DFT results

formula, system, theory, remark, result
otherwise adsorbate-free Si(001)(2×1), "band of the bend of GeH bonded to three Si (2 modes per cell) at the reacting site before the step H* + H* → H2(g) (at the two atoms of one dimer (Si-H and Ge-H)), 2.4 nm² cell", rev-vdW-DF2, -, harmonic wavenumber (intensity-weighted mean) 537 cm-1
B_S point defect in suspended monolayer 2H-WS2, -, HSE06, -, most stable charge with Fermi level in mid gap -1 e; highest stable charge 0.00 e; lowest stable charge -1 e
"methylated amorphous SiO2 (a model of SiOCH), with 2.8 Si-CH3 and 1.4 OH per nm²", "full inhibitor layer of ethanol (bound by EtOH → C2H5O* + H*, opening a bond of the surface), 1.45 nm² cell, 3.4 molecules per nm²", rev-vdW-DF2//r²SCAN+rVV10, r2SCAN+rVV10 missed its lab check on layers' densities and losses; one patch of a glass that a learned potential made; sensitive to the site; the slab may have a lower form; this layer may not form, mean reaction energy per molecule -0.78 eV; reaction energy of putting back the most weakly held molecule -0.74 eV
amorphous organosilicate dielectric (SiCOH) averaging 0.67 methyl groups per silicon atom (simulated as Si27C18O45H54), "reaction Si-O + NH3 → Si-NH2 + H-O of one molecule with one Si-O bond, at one 1.63 Å bond picked for a low transition state, with the attacked Si bonded to 4 O, and the leaving O to 2 Si at an angle of 126° to the bond", r²SCAN on r²SCAN+rVV10 geometries, the same calculation in r2SCAN+rVV10 missed its lab check on reaction energies; the glass is a bond-switching model, "reaction energy (from the free gas and the empty glass, negative if favourable) 0.25 eV"
MoI4(g) + 4 SiH(CH3)3(g) → Mo(s) + 4 SiI(CH3)3(g) + 2 H2(g), -, rev-vdW-DF2, "this method missed its lab check, putting depositions too far uphill", electronic reaction energy -2.63 eV; reaction free energy with each gas at 1 bar (200 °C) -2.97 eV; reaction free energy with each gas at 1 bar (300 °C) -3.03 eV; reaction free energy with each gas at 1 bar (400 °C) -3.10 eV
"SiMe3(NEt2) adsorbed on hydroxylated anatase TiO2(001), with 4.7 terminal OH per nm²", "coverage 0.78 per nm², reacted: SiC7H20N (with H from the surface, unbound)", r²SCAN+rVV10, not checked against measurements; the real surface's reconstruction is left out; other products may be lower, reactive adsorption energy from the gas (negative if exothermic) -1.32 eV
OH on γ-phase TiAl(110) with Al termination, 1.37 nm² cell, RPBE//rev-vdW-DF2, not checked against measurements; the surface itself rearranges; lies above a mixture of thinner and denser layers in rev-vdW-DF2, "mean formation energy per adsorbate (4.4 per nm², against H2O(g) and H2(g)) -0.98 eV; mean formation energy per adsorbate (6.6 per nm², against H2O(g) and H2(g)) -0.97 eV"
CNH(ads) → NH(ads) + C(ads) on mixed-terminated (Al/Sc) Al3Sc(111), -, r²SCAN+rVV10//rev-vdW-DF2, not checked against measurements; an adsorbed atom has sunk below the surface, reaction energy (each species adsorbed separately) -1.80 eV